Calculated properties

We ran r²SCAN+U on Ba2LaWO6 (P21/c) and found that its electron mass (along b) is 0.59 m_e, its electron mass (at 3° from a) is 0.64 m_e and its electron mass (at 3° from the normal to the ab plane) is 4.8 m_e.

We ran DFT (r2SCAN) on LiAs (P2_1/c, No. 14) and found that its electron mass (along b) is 0.41 m_e, its electron mass (at 15° from the normal to the ab plane) is 0.49 m_e and its electron mass (at 15° from a) is 1.4 m_e.